Simulation summary

r2SCAN+rVV10 predicts that a short-circuited TiN(111)/Hf0.5Zr0.5O2(001)/TiN(111) capacitor with a polar Pca2_1 film and Ti-terminated electrodes (8 cation planes thick, ordered alloy, rock-salt TiN strained to fit the film, abrupt single-domain model, polarization counted from cubic fluorite, with Hf in place of all the outermost cations at its top interface, polarized away from the top interface) (remark: not checked against measurements; the film became distorted at an interface) has an E_z in the film (+z along the out-of-plane polarization) of -2.6 MV/cm. RPBE on r2SCAN+rVV10 geometries gives a short-circuited RuO2(100)/Hf0.5Zr0.5O2(001)/RuO2(100) capacitor with a polar Pca2_1 film and O-terminated electrodes (8 cation planes thick, ordered alloy, rutile RuO2 strained to fit the film, abrupt single-domain model, polarization counted from cubic fluorite, with 1/2 O removed and 1/2 N added for each outermost cation at its top interface, polarized toward the top interface) (remark: not checked against measurements; an electrode reconstructed; the film became distorted at an interface) an E_z in the film (+z along the out-of-plane polarization) of -9.5 MV/cm.